We ran GGA-PBEsol on a LaRhGe3(100) slab [I4mm] (8.8 Å thick layer) and found that its surface formation energy is 1.14 J m⁻².

We ran GGA-PBE on an InGa2Al2Sb5(11-20) slab [R3m] (6.7 Å thick layer) and found that its E_vac − E_VBM is 4.72 eV.

We ran GGA-PBEsol on the (10-10) surface of WN [P63mc] (10.0 Å film) and found that its average nearest-neighbor distance ⟨dNN⟩ is 1.981 angstrom, its slab thickness between the outermost nuclei is 8.676 angstrom and its shortest interatomic distance is 1.948 angstrom.

We ran MACE-MPA-0 (machine-learned potential) on SnGe2SiO8 [Pm] and found that its Debye temperature ΘD from the average sound velocity is 717.8 K.

When an atomically thin sheet of γ-InSe (thickness of 2 layers) is calculated with PBE+D3, the E_vac − E_VBM is 5.63 eV.

We ran PW91 on the (010) surface of SnGeO4 [Cmmm] (6.6 Å film) and found that its E_vac − E_VBM is 7.61 eV.

We ran PET-MAD-S 1.6 (machine-learned potential) on a hexagonal close-packed Ru(0001) slab (4.3 Å thick layer) and found that its surface formation energy is 2.66 J m⁻².

When a KMgBi(100) slab [P4/nmm] (7.3 Å thick layer) is calculated with HSE06@PBE, the E_vac − E_CBM is 3.04 eV.

When O_N (next to 3 Al and 1 In) in InAlN2 [Cm] (1 in every 16, with +1% equibiaxial strain parallel to (10-10) in the ordered crystal's frame) is calculated with SevenNet-l3i5 (machine-learned potential), the substitution energy is -2.21 eV.

When neutral Mg_Pb in Mg2Pb [P-3m1] (calculated in a cell of 27 atoms) is calculated with r²SCAN, the average outward movement of the atoms coordinating the defect site is -0.044 angstrom and the largest host-atom relaxation distance is 0.079 angstrom.

When a MgSn2Br6(10-10) slab [P-31m] (12.2 Å thick layer) is calculated with DFT-LDA, the average nearest-neighbor distance ⟨dNN⟩ is 2.685 angstrom, the slab thickness between the outermost nuclei is 9.906 angstrom and the shortest interatomic distance is 2.533 angstrom.

When MgAu2Al [P63/mmc] is calculated with MACE-MPA-0 (machine-learned potential), the bulk modulus B0 is 99 GPa.

We ran SevenNet-l3i5 (machine-learned potential) on MoAl2 [Cmmm] and found that its volume per atom is 15.2 A^3/atom.

We ran GGA-PBEsol on Bi_Ge in tetragonal MoGe2 (site fraction 1/18) (remark: doubtful: it includes the strain energy of another functional's geometry) and found that its substitution energy is 2.23 eV.

We ran vdW-DF-cx on VSe2 [P-3m1] (remark: not the ground state) and found that its DOS near EF (about ±0.2 eV) is 0.648 states/eV per atom, its Fermi-surface average of vF is 3.247 10⁵ m/s, its spin polarization P close to the Fermi level is -1.08 % and its maximum local spin moment is 0.544 μB.

When Al7P3As2Sb2 [R3m] is calculated with PBEsol0, the computed largest energy gap near the Fermi level is 1.586 eV and the computed energy separation between the highest filled and lowest empty states is 1.586 eV.

When a MnFe2Ni3(110) slab [Pmmm] (8.1 Å thick layer) is calculated with GGA-PBEsol, the DOS near EF (about ±0.2 eV) is 0.939 states/eV per atom, the spin polarization P close to the Fermi level is -35.28 % and the maximum local spin moment is 3.562 μB.

When MgZn5S6 [Cm] is calculated with B3LYP, the computed largest energy gap near the Fermi level is 3.840 eV and the computed energy separation between the highest filled and lowest empty states is 3.840 eV.

We ran GGA-PBEsol on Si2GeC [P-4m2] and found that its DOS near EF (about ±0.4 eV) is 0.191 states/eV per atom and its highest Γ-point phonon frequency of the simulation cell is 610.1 cm-1.

We ran GGA-PBE on neutral B_i in Ba2Pd7Hg3O14 [C2/m] (calculated in a cell of 26 atoms) and found that its largest host-atom relaxation distance is 1.224 angstrom.

When neutral Zr_Ti in Pb3ZrTi2O9 [Cmm2] (30-atom cell, chemical potentials of the pure elements) is calculated with GGA-PBEsol (remark: doubtful: it includes the strain energy of another functional's geometry), the ΔEf is -0.88 eV.

We ran GGA-PBE on AgAlSSe [Cc] and found that its volume per atom is 23.4 A^3/atom.

When Se_N in Zr2CN [R-3m] (site fraction 1/7) is calculated with SevenNet-0 (machine-learned potential), the substitution energy is 2.70 eV.

When neutral V_Zn (site 1 of 2) in BeZn2S3 [P3m1] (24-atom cell, chemical potentials of the pure elements) is calculated with LAK (remark: doubtful: it includes the strain energy of another functional's geometry), the ΔEf is 4.53 eV.